DFT results

When Al3NP2 (space group P3m1) (-2% biaxial strain in the (0001) plane) is calculated with r2SCAN meta-GGA, the minimum optical phonon frequency ω_min at the Γ point (imaginary modes negative) is 96.79 1/cm.